DFT results

t-ZrO$_2$ (100) slab in vacuum (P42/nmc, 12 cation layers), indexing cell: 3.6 × 3.6 × 5.2 Å, adsorbates: none / one-shot HSE06 on r²SCAN+rVV10 orbitals and geometries (remark: this method missed its lab check; the k-mesh can miss a band edge) / ionization energy from the bulk VBM averaged over both surfaces 6.92 eV
t-Hf$_{0.5}$Zr$_{0.5}$O$_2$ (110) slab in vacuum (P42/nmc, 8 cation layers), indexed on a 3.6 × 3.6 × 5.2 Å cell, Hf and Zr in alternate planes, in-plane lattice relaxed, with areas as cut, bare / one-shot HSE06 on r²SCAN+rVV10 orbitals and geometries (remark: this method missed its lab check; the k-mesh can miss a band edge) / ionization energy from the bulk VBM averaged over both surfaces 8.99 eV
freestanding HfO$_2$ membrane with (100) faces and 6 cation layers, derived from the monoclinic P21/c polymorph, Cl substituted for O at 2 Cl per O, 1 O replaced per 27 Å² on each face / r²SCAN+rVV10 (remark: not checked against measurements; the k-mesh can miss a band edge) / VBM depth below the mean vacuum level of the two faces 8.19 eV / electron affinity averaged over both surfaces 3.96 eV / theoretical band gap (counting any surface states) 4.23 eV
substrate-free ultrathin film of anatase-type TiO$_2$ (parent space group I41/amd, (001) orientation, 6 cation layers), -2% in-plane biaxial strain, unpassivated / one-shot HSE06 on r²SCAN+rVV10 orbitals and geometries (remark: this method missed its lab check; the k-mesh can miss a band edge) / ionization energy from the bulk VBM averaged over both surfaces 8.12 eV
unsupported (100) thin film of β-phase (C2/m) Ga$_2$O$_3$ with a thickness of 6 cation layers, surface cell repeated 2 by 1, nothing adsorbed, indexed using cell edges of 12.2, 3.0 and 5.8 Å / r²SCAN+rVV10 (remark: the same calculation in HSE06 missed its lab check; the k-mesh can miss a band edge) / ionization energy from the bulk VBM averaged over both surfaces 7.33 eV